When gaseous HfCp2Br2⁻ (doublet, anion of: dibromobis(cyclopentadienyl)hafnium) is calculated with ωB97X-D3(BJ), the smallest hafnium–carbon internuclear separation (central atom to ligand) is 2.433 Å, the max. central atom-ligand distance d(Hf-C) is 2.545 Å, the Hf–Br distance (center to ligand) is 2.691 Å, the Br–Hf–Br interatomic angle is 88 degrees, the minimum Br–Hf–Cp angle is 106 degrees and the ∠(Br–Hf–Cp)_max is 107 degrees.
When S_{O}-Sr_{Hf} in monoclinic hafnium(IV) oxide in P2_1/c, #14 (charge +4, at a 3-fold site of O, C1 symmetry, local vibrational mode: the 2nd highest of 3, mainly a stretch of O-S) is calculated with PBEsol at r2SCAN's lattice (remark: its lab check passed, but had no case like this), the harmonic vibrational frequency is 870 cm⁻¹.